We ran PBE+rVV10L on trigonal SeSnTe (P-3m1, #164) (using the WSeTe cell parameters) and found that its density of states within about 0.2 eV of the Fermi level is 0.633 states/eV per atom.
When TaW3 (Cmmm) is calculated with GGA-PBEsol, the density of states within about 0.2 eV of the Fermi level is 0.373 states/eV per atom and the mean Fermi velocity is 7.493 10⁵ m/s.
When monoclinic Ge₂SiSn₃ (Cm, #8) (-3.6% axial strain in the [100] direction) is calculated with vdW-DF-cx, the density of states within about 0.2 eV of the Fermi level is 0.085 states/eV per atom.
We ran LDA (VWN) on tetragonal NiPtSi₂ (P4mm, #99) and found that its density of states within about 0.2 eV of the Fermi level is 0.246 states/eV per atom and its mean Fermi velocity is 5.796 10⁵ m/s.
We ran GGA-PBEsol on MgGd2Ge2 (P4/mbm) (+0.5% biaxial strain in the (100) plane) and found that its density of states within about 0.2 eV of the Fermi level is 0.342 states/eV per atom, its spin polarisation near the Fermi level is -4.95 %, its largest spin moment on one atom is 6.822 μB, its energy relative to the unstrained cell is 0.431 meV/atom and its mean in-plane stress, positive in tension is 0.721 GPa.
We ran PBE+D3(BJ) on rhombohedral AsIMo (R3m, #160) (-1% axial strain in the [1-100] direction) and found that its density of states within about 0.2 eV of the Fermi level is 0.237 states/eV per atom, its mean Fermi velocity is 3.538 10⁵ m/s, its energy relative to the unstrained cell is 0.948 meV/atom and its uniaxial stress, positive in tension is -1.374 GPa.
When Li2MgMnPd4 (R-3m) (-3.6% biaxial strain in the (0001) plane) is calculated with SCAN, the density of states within about 0.2 eV of the Fermi level is 0.211 states/eV per atom, the spin polarisation near the Fermi level is 0.57 %, the largest spin moment on one atom is 4.081 μB, the energy relative to the unstrained cell is 26.56 meV/atom and the mean in-plane stress, positive in tension is -8.549 GPa.
When orthorhombic Au₂Cu₂In₃Sn (Pmm2, #25) (+1% biaxial strain in (001), no Poisson relaxation) is calculated with r²SCAN, the density of states within about 0.2 eV of the Fermi level is 0.314 states/eV per atom, the energy relative to the unstrained cell is 2.011 meV/atom and the mean in-plane stress, positive in tension is 1.618 GPa.
When hexagonal CoCu (P6₃/mmc, #194) (-0.8% axial strain in the [1-100] direction) is calculated with GGA-PBEsol, the density of states within about 0.2 eV of the Fermi level is 1.048 states/eV per atom, the mean Fermi velocity is 3.095 10⁵ m/s, the spin polarisation near the Fermi level is -66.51 %, the largest spin moment on one atom is 1.526 μB, the energy relative to the unstrained cell is 0.543 meV/atom and the uniaxial stress, positive in tension is -1.938 GPa.
We ran r2SCAN+rVV10 on SnWS4 (P2/m) and found that its density of states within about 0.2 eV of the Fermi level is 0.275 states/eV per atom.
When trigonal C₂HfN₂Ta₃ (P3m1, #156) (-2.4% axial strain in the [0001] direction) is calculated with GGA-PBE, the density of states within about 0.2 eV of the Fermi level is 0.399 states/eV per atom, the energy relative to the unstrained cell is 10.62 meV/atom and the uniaxial stress, positive in tension is -12.71 GPa.
When hexagonal CoCuGa₆ (P-6m2, #187) is calculated with GGA-PBEsol (remark: doubtful), the density of states within about 0.2 eV of the Fermi level is 0.433 states/eV per atom.
When monoclinic Ge₂PdRu (P2₁, #4) (biaxially strained by -1.2% in the (001) plane) is calculated with GGA-PBE (remark: doubtful), the density of states within about 0.2 eV of the Fermi level is 0.188 states/eV per atom.
When RuCoSi4 (P4/mmm) is calculated with WC, the density of states within about 0.2 eV of the Fermi level is 0.414 states/eV per atom.
When B2 CoAl (Pm-3m) (at 2.5 GPa) is calculated with r²SCAN, the density of states within about 0.2 eV of the Fermi level is 0.337 states/eV per atom and the melting point is 2484 K. When CoAl (Pm-3m) at ambient pressure is measured, the melting point is 1630 °C, or 1903 K (approximate).
When trigonal BiCdGeN (P3m1, #156) is calculated with GGA-PBEsol, the density of states within about 0.2 eV of the Fermi level is 0.221 states/eV per atom, the mean Fermi velocity is 4.138 10⁵ m/s, the elastic constant C11 is 74.66 GPa, the elastic constant C12 is 37.07 GPa, the elastic constant C13 is 39.02 GPa and the elastic constant C33 is 83.81 GPa.